First-principles data

Crystal	Symmetry	System	Theory	Result
ordered MgGe0.5Si0.5N2	Pmn21	Al at an interstitial site (Al_i)	the study of a defect (r2SCAN, against HSE06's band edges)	formation energy of the defect with the Fermi level at mid-gap, under growth conditions that favour it 6.07 eV; midgap interstitial formation energy E_form relative to the elemental phase 3.85 eV
Sc3Rh2Ga9	Immm	-	r2SCAN	ΔEf -0.67 eV atom⁻¹
MgMn5O8	I-4m2	-	r2SCAN+U	ΔEf -2.20 eV atom⁻¹
Li4Pd3Ga(211) surface	Im-3m	-	r2SCAN	surface energy σ 0.84 J/m2
V15GeP64	C2	-	r2SCAN	density ρ 3.51 g/cm3; E_compound − E_competing phases 18 meV atom⁻¹; crystal binding energy relative to isolated atoms 4.03 eV atom⁻¹
HfAs2	Pnma	Si at an interstitial site (Si_i)	r2SCAN	relaxation volume of one Si interstitial 23.8 Å3; Si-induced change in net cell magnetic moment (one atom added) 0.00 μB
Ag2ZnGeTe4	I-4	Cr incorporated on the Ge sublattice (Cr_Ge)	r2SCAN+rVV10, against HSE06's band edges	defect acceptor level above the valence band edge 0.58 eV; distance of the deepest charge transition level from the closer band edge 0.31 eV; defect emission peak energy 0.47 eV; classical capture barrier 0.52 eV
AuSc16Mo7O48	Fmmm	-	r2SCAN	rigidity modulus 86 GPa; elastic modulus 224 GPa
ordered ZnTe0.5Se0.5	P-4m2	Ag incorporated on the Zn sublattice (Ag_Zn)	r2SCAN+rVV10, against HSE06's band edges	defect acceptor level above the valence band edge 0.22 eV; distance of the deepest charge transition level from the closer band edge 0.22 eV
RbHgSbSe3	P21/c	-	r2SCAN+rVV10	density ρ 5.76 g/cm3; E_compound − E_competing phases 0 meV atom⁻¹; crystal binding energy relative to isolated atoms 2.69 eV atom⁻¹
In3AsS2	Pmma	-	r2SCAN	magnetic moment 0.00 μB per atom
Mg3Te2Se	Cmc21	(100) surface	G₀W₀@r2SCAN, with the vacuum from r2SCAN	G0W0 ionization potential 7.44 eV; electron affinity χ at the G_0W_0 level 3.28 eV
cubic Laves phase GdRh2(211) surface	-	-	r2SCAN	surface energy σ 1.91 J/m2
orthorhombic In2Mo3O12	-	Ni at an interstitial site (Ni_i)	r2SCAN	single-atom nickel binding energy in the host -1.56 eV; relaxation volume of one Ni interstitial -29.1 Å3; Ni-induced change in net cell magnetic moment (one atom added) 0.00 μB
LaTaN3	P21/c	-	r2SCAN	minimum anti-site pair energy 4.14 eV
BaSn2P2	R-3m	-	HSE06	calculated Eg 0.67 eV